| compound | system | theory | remark | increase in Gibbs energy at 25 °C across the pair of points setting the barrier in ωB97M-V [kJ mol⁻¹] |
|---|---|---|---|---|
| aqueous-phase OH⁻ attack cleaving the Hf–N linkage of the Hf(OH)₃-NHHf(OH)₃ cluster representing an oxidized hafnium nitride surface | 3 more waters included explicitly, 1 mol dm⁻³ etchant, proceeds by hydrolysis | B3LYP-D4/C-PCM | this method missed its lab check; the metal has fewer neighbors than in many solids, so may react far more easily than its film; the metal may hold too few waters; ωB97M-V's barriers on metals are below measured ones; forms with a further bridge, which can be much lower, were left out | 36.1 |
| aqueous-phase B–O bond-breaking reaction between HF and [BF₂(OH)-OH]⁻ | extra explicit H2O: 3, etchant: 1 mol/L, mechanism: dissociative | B3LYP-D4/C-PCM | this method missed its lab check; rough, as its top isn't a saddle | 57.8 |
| Si–Si bond cleavage by aqueous OH⁻ at the (111)-like SiH-Si corner site of the H-terminated Si10 cage cluster | microsolvated by 3 additional H2O, c(etchant) = 1 mol/L, direct path without an adduct | B3LYP-D4/C-PCM | this method missed its lab check | 82.5 |
| aqueous-phase oxidation of the Ge-H bond in the GeH(GeH₃)₂-H cluster model of Ge by the ClO⁻ anion | single-step oxidation in 1 M etchant, 3 extra water molecules treated explicitly | B3LYP-D4/C-PCM | this method missed its lab check; B3LYP-D4 and ωB97M-V disagree, so the saddle may be misplaced; ωB97M-V's barriers for Ge and SiGe are far above those from measured etch rates | 92.0 |
| HO₂⁻-mediated Ge–Ge bond oxidation of the Ge model cluster Ge(GeH₃)₃–GeH₃ in water | explicit solvation by 3 extra waters, 1 molar etchant, oxidation in more than one elementary step | B3LYP-D4/C-PCM | this method missed its lab check; ωB97M-V's barriers for Ge and SiGe are far above those from measured etch rates | 110.9 |
| aqueous cleavage of the Hf-O bond of Hf(OH)3-OY(OH)2(H2O) (a cluster model of doped or mixed HfO2) by acid hydrolysis with H3O⁺ | 3 more waters included explicitly, 1 mol dm⁻³ etchant, proceeds by hydrolysis | B3LYP-D4/C-PCM | this method missed its lab check; the metal has fewer neighbors than in many solids, so may react far more easily than its film; the metal may hold too few waters; ωB97M-V's barriers on metals are below measured ones; forms with a further bridge, which can be much lower, were left out | 45.6 |
| aqueous cleavage of the Si-Si bond of Si(OSiH3)(SiH3)(OH)-SiH3 (a cluster model of silicon with oxygen) by HF | explicit solvation by 3 further H2O, 1 mol dm⁻³ etchant, by an associative mechanism | B3LYP-D4/C-PCM | this method missed its lab check | 92.3 |
| two-HF pathway for Si–O cleavage in the Si(OH)₃-OSi(OH)₃ model of SiO₂ in aqueous solution | associative mechanism, 3 additional explicit waters, preformed etchant complex at 1 mol/L | B3LYP-D4/C-PCM | this method missed its lab check | 44.5 |
| aqueous-phase scission of the Si-O linkage by HCl in the Si(OSiH₃)₂(CH₃)-OSiH₃ cluster representing a low-κ SiCOH dielectric | explicit solvation by 3 extra waters, 1 molar etchant in preassociated form, direct channel, not via an adduct | B3LYP-D4/C-PCM | this method missed its lab check | 101.3 |
| aqueous cleavage of the B-O bond of B(OH)2-OSi(OH)3 (a cluster model of borosilicate glass) by HF with acetic acid | associative mechanism, 3 additional explicit waters, preformed etchant complex at 1 mol/L | B3LYP-D4/C-PCM | this method missed its lab check | 32.6 |
| aqueous Si–C bond cleavage in the low-k SiCOH model cluster Si(OH)₃–CH₃ by H2O with the assistance of ethylenediamine | explicit solvation by 3 further H2O, 1 mol dm⁻³ etchant, by an associative mechanism | B3LYP-D4/C-PCM | this method missed its lab check | 165.0 |
| aqueous reaction of OH⁻ and N(CH₃)₄⁺ with Si(NHSiH₃)₃-NH₂ (a model cluster for Si3N4) that breaks the Si–N bond | associative mechanism, 3 additional explicit waters, preformed etchant complex at 1 mol/L | B3LYP-D4/C-PCM | this method missed its lab check; ωB97M-V's Si-N barriers are far below those from measured etch rates | 58.6 |
| the aqueous cleavage of the Si-H bond of Si(OSiH3)3-H (a cluster model of silicon's native oxide) by water (helped by H3PO4) | 3 further explicit waters, etchant at 1 mol/L, associative path | B3LYP-D4/C-PCM | this method missed its lab check | 121.5 |
| F⁻-mediated splitting of Hf(OH)₃-OHf(OH)₃ (HfO₂ model cluster) at its Hf–O bond under aqueous conditions | 3 additional explicit waters, etchant concentration 1 mol/L, via initial coordination of the entering group to the metal | B3LYP-D4/C-PCM | this method missed its lab check; the metal has fewer neighbors than in many solids, so may react far more easily than its film; the metal may hold too few waters; ωB97M-V's barriers on metals are below measured ones; forms with a further bridge, which can be much lower, were left out | 43.2 |
| splitting of TaO(OH)₂-OTaO(OH)₂ (Ta₂O₅ model cluster) at the Ta–O bond by H₂O₂ (its O–O bond remaining unbroken) under aqueous conditions | 3 additional explicit waters, etchant concentration 1 mol/L, via initial coordination of the entering group to the metal | B3LYP-D4/C-PCM | this method missed its lab check; the metal has fewer neighbors than in many solids, so may react far more easily than its film; the metal may hold too few waters; ωB97M-V's barriers on metals are below measured ones; forms with a further bridge, which can be much lower, were left out | 61.3 |
| Si-N bond-breaking step for H-rich SiN_x:H or polysilazane (cluster model SiH₃-NHSiH₃) reacting with HF in water | explicit solvation by 3 further H2O, 1 mol dm⁻³ etchant, by an associative mechanism | B3LYP-D4/C-PCM | this method missed its lab check; ωB97M-V's Si-N barriers are far below those from measured etch rates | 56.8 |
| the aqueous cleavage of the P-O bond of PO(OH)2-OPO(OH)2 (a cluster model of phosphosilicate glass) by water | 3 further explicit waters, in pure water, direct path with no adduct | B3LYP-D4/C-PCM | this method missed its lab check | 123.2 |
| Si–Si bond cleavage by aqueous HF₂⁻ at the (111)-like SiF-Si corner site of the H-terminated Si10 cage cluster | explicit solvation by 3 further H2O, 1 mol dm⁻³ etchant, by an associative mechanism | B3LYP-D4/C-PCM | this method missed its lab check | 99.7 |
| wet chemical oxidation of the Ga-N bond in GaN (cluster model Ga(OH)₂(H₂O)-NH₂) by aqueous H₂O₂ | explicit solvation by 3 extra waters, 1 molar etchant, oxidation in more than one elementary step | B3LYP-D4/C-PCM | this method missed its lab check; the metal has fewer neighbors than in many solids, so may react far more easily than its film; the metal may hold too few waters; ωB97M-V's barriers on metals are below measured ones | 134.5 |
| Si–Ge scission in SiGe by F⁻(aq) with NH₄⁺(aq) (cluster model: Si(GeH₃)(OH)₂-GeH₃) | associative mechanism, 3 additional explicit waters, preformed etchant complex at 1 mol/L | B3LYP-D4/C-PCM | this method missed its lab check; ωB97M-V's barriers for Ge and SiGe are far above those from measured etch rates | 49.6 |
| HF-mediated Ga–Sb bond scission in the GaSb model cluster GaCl₂(H₂O)-SbH₂ in water | 3 additional explicit waters, etchant concentration 1 mol/L, via initial coordination of the entering group to the metal | B3LYP-D4/C-PCM | this method missed its lab check; the metal has fewer neighbors than in many solids, so may react far more easily than its film; the metal may hold too few waters; ωB97M-V's barriers on metals are below measured ones | 70.5 |
| aqueous HF + H₃PO₄ etch step that breaks the Si-O bond of the SiO₂ model cluster Si(OH)₃-OSiH₃ | associative mechanism, 3 additional explicit waters, preformed etchant complex at 1 mol/L | B3LYP-D4/C-PCM | this method missed its lab check | 51.5 |
| Si–H bond scission by HF(aq) in the Si(SiH₃)(SnH₃)(OH)–H cluster model of SiGeSn | explicit solvation by 3 further H2O, 1 mol dm⁻³ etchant, by an associative mechanism | B3LYP-D4/C-PCM | this method missed its lab check | 77.8 |
| H₃O⁺-assisted hydrolysis of Ga(OH)₂(H₂O)–PH₂ (a cluster mimicking GaP) at the Ga–P bond in water | 1 further explicit water, etchant at 1 mol/L, hydrolysis | B3LYP-D4/C-PCM | this method missed its lab check; the metal has fewer neighbors than in many solids, so may react far more easily than its film; the metal may hold too few waters; with so few waters the separated reactants lie too high, so the etchant seems too reactive; ωB97M-V's barriers on metals are below measured ones | 58.2 |
| Si–O cleavage by HF at SiF₂-O in the SiF₂O(SiH₂O) ring (strained-SiO₂ cluster model, aqueous) | explicit solvation by 3 further H2O, 1 mol dm⁻³ etchant, by an associative mechanism | B3LYP-D4/C-PCM | this method missed its lab check; rough, as its top isn't a saddle | 26.8 |
| aqueous-phase OH⁻ attack cleaving the Zr–N linkage of the Zr(OH)₃-NH₂ cluster representing an oxidized zirconium nitride surface | 3 more waters included explicitly, 1 mol dm⁻³ etchant, proceeds by hydrolysis | B3LYP-D4/C-PCM | this method missed its lab check; the metal has fewer neighbors than in many solids, so may react far more easily than its film; the metal may hold too few waters; ωB97M-V's barriers on metals are below measured ones | 42.5 |
| aqueous cleavage of the Si-B bond of Si(OH)3-BH3⁻ (a cluster model of boron-doped silicon) by HF2⁻ | microsolvated by 3 additional H2O, c(etchant) = 1 mol/L, direct path without an adduct | B3LYP-D4/C-PCM | this method missed its lab check; continuum solvation is poor at so high a charge | 93.1 |
| aqueous-phase oxidation of Si(GeH₃)F₂-GeH₃ (a cluster representing SiGe) at the Si-Ge bond by the HO₂⁻ ion | explicit solvation by 3 extra waters, 1 molar etchant, oxidation in more than one elementary step | B3LYP-D4/C-PCM | this method missed its lab check; another path, with a much lower barrier, may be taken instead; ωB97M-V's barriers for Ge and SiGe are far above those from measured etch rates | 14.8 |
| cleavage of the Si–Si bond in the Si cluster model Si(SiH₃)(OH)₂-SiH₃ by aqueous HF₂⁻ | explicit solvation by 3 further H2O, 1 mol dm⁻³ etchant, by an associative mechanism | B3LYP-D4/C-PCM | this method missed its lab check | 70.0 |
| aqueous-phase hydrolysis of the Si-O linkage by water in the Si(OH)₃-OSiH₃ cluster representing SiO₂ | no further explicit waters, etchant at 1 mol/L, associative path | B3LYP-D4/C-PCM | this method missed its lab check | 155.0 |
| SiF₃–CH₃ + H₃O⁺(aq) (Si–C acid hydrolysis, low-k OSG cluster model) | explicit solvation by 2 further H2O, 1 mol dm⁻³ etchant, by an associative mechanism | B3LYP-D4/C-PCM | this method missed its lab check; probably too high, as the hydronium must stay beside the bond | 194.0 |
| Zr–N bond cleavage in Zr(OH)₃-NH₂ (a cluster model of the oxidized zirconium nitride surface) by F⁻ in aqueous solution | 3 additional explicit waters, etchant concentration 1 mol/L, via initial coordination of the entering group to the metal | B3LYP-D4/C-PCM | this method missed its lab check; the metal has fewer neighbors than in many solids, so may react far more easily than its film; the metal may hold too few waters; ωB97M-V's barriers on metals are below measured ones | 34.2 |